First-principles data

With HSE06, with the vacuum from r2SCAN+rVV10, we obtain for the (11-20) surface of CuAlS2 (R3m) a HSE06-calculated ionization energy (IE) of 5.15 eV and an electron affinity χ of the lowest-energy surface calculated with HSE06 of 4.18 eV.
Calculations on Al₂CdSe₄(103) surface (I4̄2m) with HSE06, with the vacuum from r2SCAN+rVV10 yield a HSE06-calculated ionization energy (IE) of 6.81 eV and an electron affinity χ of the lowest-energy surface calculated with HSE06 of 3.94 eV.
With HSE06, with the vacuum from r2SCAN+rVV10, we obtain for AlGa₇Be₃I₁₆(201̄) surface (P1) (against: Si) a HSE06-calculated ionization energy (IE) of 5.77 eV and an electron affinity χ calculated with HSE06 of 2.90 eV.
Calculations on Ga₂HgSeS₃(201) surface (P1) with HSE06, with the vacuum from r2SCAN+rVV10 yield a HSE06-calculated ionization energy (IE) of 7.18 eV and an electron affinity χ calculated with HSE06 of 4.67 eV.
With HSE06, with the vacuum from r2SCAN+rVV10, we obtain for Cs₂GeCl₆(111) surface (Fm3̄m) a HSE06-calculated ionization energy (IE) of 7.41 eV and an electron affinity χ calculated with HSE06 of 3.95 eV.
With HSE06, with the vacuum from r2SCAN+rVV10, we obtain for ordered Ga₀.₂₅Al₀.₇₅As(101̄0) surface (P3m1) a HSE06-calculated ionization energy (IE) of 5.56 eV and an electron affinity χ of the lowest-energy surface calculated with HSE06 of 3.49 eV.
With HSE06, with the vacuum from r2SCAN+rVV10, we obtain for In₂ZnTe₂O₁₀(110) surface (P4₂/mnm) a HSE06-calculated ionization energy (IE) of 9.57 eV and an electron affinity χ of the lowest-energy surface calculated with HSE06 of 6.92 eV.
With HSE06, with the vacuum from r2SCAN+rVV10, we obtain for the (001) facet of tetrarooseveltite (BiAsO₄) a HSE06-calculated ionization energy (IE) of 8.32 eV and an electron affinity χ calculated with HSE06 of 3.91 eV.
With HSE06, with the vacuum from r2SCAN+rVV10, we obtain for HgTlAsS₃(001) surface (Cmce) a HSE06-calculated ionization energy (IE) of 4.98 eV and an electron affinity χ of the lowest-energy surface calculated with HSE06 of 2.91 eV.
With HSE06, with the vacuum from r2SCAN+rVV10, we obtain for orthorhombic ZnGeN₂(010) surface (Pna2₁) a HSE06-calculated ionization energy (IE) of 6.83 eV and an electron affinity χ of the lowest-energy surface calculated with HSE06 of 3.39 eV.
With HSE06, with the vacuum from r2SCAN+rVV10, we obtain for SnTl₂Cl₆(111) surface (Fm3̄m) (against: GaAs) a HSE06-calculated ionization energy (IE) of 7.91 eV and an electron affinity χ calculated with HSE06 of 4.45 eV.
With HSE06, as a correction to r2SCAN+rVV10, we obtain for MgSeO₃(0001) surface (R3̄) a HSE06-calculated ionization energy (IE) of 6.45 eV and an electron affinity χ calculated with HSE06 of 1.07 eV.